First-principles data

We ran DFT-LDA on the orthorhombic Co₃Si (100) surface in Pmmn (4.0 Å film) and found that its density of states N(E) averaged over approximately E_F ± 0.2 eV is 1.357 states/eV per atom, its spin polarisation near the Fermi level is -64.65 % and its maximum site-projected spin moment is 1.476 Bohr magnetons.